Simulation summary

Compound, Case, Method, Remark, E_seg relative to a substitutional site in bulk NiAl (negative if bound) [eV]
S substituting for Al at the Σ9 (221)[1-10] symmetric tilt grain boundary in CsCl-type NiAl, "substituting for Al 2.2 Å from the boundary plane, one solute atom per 0.74 nm²", r2SCAN, not checked against measurements, -1.24
Mn substituting for Al at the coincidence interface of NiAl(110) with O-terminated α-quartz SiO2(0001), "substituting on the most open Al site, one solute atom per 1.74 nm², matched at 15:8 surface cells, rotated by 30°, SiO2 strained by 2.9% and 0.8%", r2SCAN, "not checked against measurements; an idealized interface, with no sites tried inside the SiO2; the partner has distorted", -0.01
Al substituting for Ni at the coincidence interface of NiAl(110) with bcc Ta(110), "substituting on the most open Ni site, one antisite atom per 0.70 nm², matched at 2:3 surface cells, rotated by 0°, Ta strained by 0.1% and 0.1%", r2SCAN, "not checked against measurements; an idealized interface, with no sites tried inside the Ta", -0.43